formation of SiHCl2SiCl3 from SiHCl3 and SiCl2 via gas-phase insertion; r2SCAN-D4//ωB97X-D3(BJ) (remark: the same calculation in ωB97M-V missed its lab check on activation energies); singlet TS enthalpy relative to isolated reactants (T = 298 K): 29.2 kJ mol⁻¹
gas-phase reaction P(OEt)3 + NH3 → P(NH2)(OEt)2 + EtOH; PBE0-D3(BJ) (remark: not checked against measurements; the barrier from the reactants' complex may be much higher); ΔH^‡ at 298 K for one step, referenced to isolated reactants: 196.1 kJ mol⁻¹; single-step activation entropy from isolated reactants at T = 298 K, p = 1 bar: -163 J/(mol K)
gas-phase reaction Al(CH2CHCH2)(N(CH3)2)2 → AlH(CH2CHCH2)(N(CH3)2) + CH3NCH2; optB88-vdW//PBE0-D3(BJ) (remark: the same calculation in ωB97M-V missed its lab check on main-group barriers; the saddle lies below the separated products); enthalpy barrier at 298 K for one step: 148.5 kJ mol⁻¹
gas-phase reaction InCp + NH3 → In(NH2) + CpH; ωB97M-V//PBE0-D3(BJ) (remark: not checked against measurements; the saddle lies below the separated products; the barrier from the reactants' complex may be much higher); ΔH^‡ at 298 K for one step, referenced to isolated reactants: 112.8 kJ mol⁻¹; one-step Gibbs activation energy at 298 K and 1 bar with respect to the free reactants: 153 kJ mol⁻¹; one-step Gibbs activation energy at 500 K and 1 bar with respect to the free reactants: 181 kJ mol⁻¹; one-step Gibbs activation energy at 700 K and 1 bar with respect to the free reactants: 209 kJ mol⁻¹
gas-phase reaction SeH(NHtBu) → Se + tBuNH2; ωB97M(2)//PBE0-D3(BJ) (remark: not checked against measurements; the products need a change of spin); one-step enthalpic barrier at 298 K: 142.4 kJ mol⁻¹
bimolecular gas-phase exchange WO2Cl2 + Zn(C2H5)2 → WO2(C2H5)Cl + Zn(C2H5)Cl; r2SCAN-D4//ωB97X-D3(BJ) (remark: not checked against measurements); singlet TS enthalpy relative to isolated reactants (T = 298 K): -7.2 kJ mol⁻¹
the gas-phase reaction Pt(CH3)3Cp → Pt(CH3)2 + cyclo[CH(CH3)CHCHCHCH]; ωB97M-V//PBE0-D3(BJ) (remark: this method missed its lab check on main-group barriers); enthalpy barrier at 298 K for one step: 196.6 kJ mol⁻¹
gas-phase reaction SeH(iPr) → SeH2 + propene; CCSD(T)//PBE0-D3(BJ) (remark: not checked against measurements); one-step enthalpic barrier at 298 K: 238.8 kJ mol⁻¹
gas-phase reaction AsCl3 + HF → AsFCl2 + HCl; PBE0-D3(BJ) (remark: not checked against measurements; the barrier from the reactants' complex may be much higher); ΔH^‡ at 298 K for one step, referenced to isolated reactants: 96.5 kJ mol⁻¹; single-step activation entropy from isolated reactants at T = 298 K, p = 1 bar: -128 J/(mol K)
gas-phase reaction TeHMe → Te + CH4; r2SCAN-D4//PBE0-D3(BJ) (remark: not checked against measurements; the products need a change of spin); one-step enthalpic barrier at 298 K: 162.0 kJ mol⁻¹
the gas-phase reaction Si(OCH3)3(CH2CH2CH3) + Si(OH)(OSiH3)3 → Si(OCH3)2(CH2CH2CH3)(OSi(OSiH3)3) + CH3OH, second reactant: a molecular model of a lone silanol; surface modeled: silica; PW6B95-D3(BJ)//ωB97X-D3(BJ) (remark: not checked against measurements); singlet TS enthalpy relative to isolated reactants (T = 298 K): 45.7 kJ mol⁻¹
gas-phase reaction SiCl3(NiPr2) → SiCl3(NHiPr) + propene; PBE0-D3(BJ) (remark: not checked against measurements); one-step enthalpic barrier at 298 K: 271.9 kJ mol⁻¹; STS − S_reactants at 298 K and 1 bar, single step: 13 J/(mol K)
the gas-phase oxidative addition Ru(chd)(CO)2 + H2O → RuH(chd)(OH)(CO)2, chd: 1,3-cyclohexadiene; ωB97M-V//ωB97X-D3(BJ) (remark: this method missed its lab check on activation energies; part of the path wasn't followed, so the barrier may be higher); singlet TS enthalpy relative to isolated reactants (T = 298 K): 96.1 kJ mol⁻¹
the gas-phase reaction C6H5NH2 + Si(CH3)(OSiH3)3 → CH4 + Si(OSiH3)3(NHC6H5), second reactant: a molecular model of a methyl; surface modeled: a low-k organosilicate; PBE0-D3(BJ)//ωB97X-D3(BJ) (remark: not checked against measurements); singlet TS enthalpy relative to isolated reactants (T = 298 K): 191.6 kJ mol⁻¹
gas-phase reaction Al(dmap)I2 → Al(CH3N(CH2)CH3)I2 + CH3CHO, dmap: 1-dimethylamino-2-propoxide; ωB97M-V//PBE0-D3(BJ) (remark: this method missed its lab check on main-group barriers; the saddle lies below the separated products); enthalpy barrier at 298 K for one step: 260.8 kJ mol⁻¹
gas-phase reaction AsH2(NHtBu) → AsH + tBuNH2; CCSD(T)//PBE0-D3(BJ) (remark: not checked against measurements; the products need a change of spin); one-step enthalpic barrier at 298 K: 180.9 kJ mol⁻¹
gas-phase reaction Ti(C5Me5)(OMe)3 + H2O → Ti(OH)(OMe)3 + C5Me5H; r2SCAN-D4//PBE0-D3(BJ) (remark: not checked against measurements; the barrier from the reactants' complex may be much higher); ΔH^‡ at 298 K for one step, referenced to isolated reactants: 85.4 kJ mol⁻¹
gas-phase reaction InH2(tBu) → InH3 + Me2C=CH2; CCSD(T)//PBE0-D3(BJ) (remark: not checked against measurements); one-step enthalpic barrier at 298 K: 150.5 kJ mol⁻¹
gas-phase reaction ZnEt2 + H2O → ZnEt(OH) + C2H6; CCSD(T)//PBE0-D3(BJ) (remark: not checked against measurements; the barrier from the reactants' complex may be much higher); ΔH^‡ at 298 K for one step, referenced to isolated reactants: 73.3 kJ mol⁻¹
gas-phase reaction GaH3 + H2S → GaH2(SH) + H2; CCSD(T)//PBE0-D3(BJ) (remark: not checked against measurements; the barrier from the reactants' complex may be much higher); ΔH^‡ at 298 K for one step, referenced to isolated reactants: 35.9 kJ mol⁻¹
the gas-phase silylation Cu(Me-amd) + SiH4 → Cu(SiH3) + HMe-amd, HMe-amd: N,N'-dimethylacetamidine, Me-amd: N,N'-dimethylacetamidinate; PBE0-D3(BJ)//ωB97X-D3(BJ) (remark: not checked against measurements; the saddle lies below the separated products); singlet TS enthalpy relative to isolated reactants (T = 298 K): -37.4 kJ mol⁻¹
gas-phase reaction MoCp2H2 + H2 → MoCpH3 + CpH; ωB97M(2)//PBE0-D3(BJ) (remark: not checked against measurements; the saddle lies below the separated products; the products need a change of spin; oxidative addition wasn't searched); ΔH^‡ at 298 K for one step, referenced to isolated reactants: 227.8 kJ mol⁻¹
gas-phase reaction AsH2Me → AsH + CH4; ωB97M-V//PBE0-D3(BJ) (remark: not checked against measurements; the products need a change of spin); one-step enthalpic barrier at 298 K: 202.1 kJ mol⁻¹; Gibbs activation energy of the one-step reaction at 298 K and 1 bar: 200 kJ mol⁻¹; Gibbs activation energy of the one-step reaction at 500 K and 1 bar: 199 kJ mol⁻¹; Gibbs activation energy of the one-step reaction at 700 K and 1 bar: 199 kJ mol⁻¹
gas-phase reaction ZrCl3(OEt) → ZrCl3(OH) + C2H4; ωB97M-V//PBE0-D3(BJ) (remark: not checked against measurements); one-step enthalpic barrier at 298 K: 251.9 kJ mol⁻¹; Gibbs activation energy of the one-step reaction at 298 K and 1 bar: 251 kJ mol⁻¹; Gibbs activation energy of the one-step reaction at 500 K and 1 bar: 249 kJ mol⁻¹; Gibbs activation energy of the one-step reaction at 700 K and 1 bar: 248 kJ mol⁻¹
gas-phase reaction GeH3(OiPr) → GeH4 + Me2CO; r2SCAN-D4//PBE0-D3(BJ) (remark: not checked against measurements); one-step enthalpic barrier at 298 K: 240.1 kJ mol⁻¹
abstraction reaction CrO2Cl2 + H → CrO2Cl + HCl in the gas phase; PW6B95-D3(BJ)//ωB97X-D3(BJ) (remark: the same calculation in ωB97M-V missed its lab check on activation energies); activation enthalpy ΔH‡ at 298 K for the doublet pathway from isolated reactants: 8.6 kJ mol⁻¹
gas-phase reaction HiPr-amd → CH3CH(CH3)NC(CH3)NC(CH3)CH3 + H2, HiPr-amd: N,N'-diisopropylacetamidine; CCSD(T)//PBE0-D3(BJ) (remark: the same calculation in ωB97M-V missed its lab check on main-group barriers); enthalpy barrier at 298 K for one step: 226.7 kJ mol⁻¹
gas-phase silylation ScCp3 + SiH4 → Sc(SiH3)Cp2 + CpH; r2SCAN-D4//ωB97X-D3(BJ) (remark: not checked against measurements; the saddle lies below the separated products); singlet TS enthalpy relative to isolated reactants (T = 298 K): 76.1 kJ mol⁻¹
gas-phase oxidative addition CoCp(CO) + NH3 → CoH(NH2)Cp(CO); PBE0-D3(BJ)//ωB97X-D3(BJ) (remark: the same calculation in ωB97M-V missed its lab check on activation energies); Δ‡H at 298 K (triplet PES, referenced to separated reactants): 130.9 kJ mol⁻¹
gas-phase reaction Pt(Me-amd)2 + H2O → Pt(OH)(Me-amd) + HMe-amd, Me-amd: N,N'-dimethylacetamidinato; ωB97M(2)//PBE0-D3(BJ) (remark: not checked against measurements; the saddle lies below the separated products; the barrier from the reactants' complex may be much higher); ΔH^‡ at 298 K for one step, referenced to isolated reactants: 71.8 kJ mol⁻¹
gas-phase reaction Bi(OtBu)3 → Bi(OH)(OtBu)2 + Me2C=CH2; PBE0-D3(BJ) (remark: not checked against measurements); one-step enthalpic barrier at 298 K: 223.1 kJ mol⁻¹; STS − S_reactants at 298 K and 1 bar, single step: 11 J/(mol K)
gas-phase reaction MoCp2 + HOSiH2OSiH2OH → MoH(OSiH2OSiH2OH)Cp2, second reactant: a molecular model of a pair of neighbouring silanols; surface modeled: silica; PW6B95-D3(BJ)//ωB97X-D3(BJ) (remark: not checked against measurements; a proton relay through the neighboring OH wasn't searched, and can be far lower); singlet TS enthalpy relative to isolated reactants (T = 298 K): -5.3 kJ mol⁻¹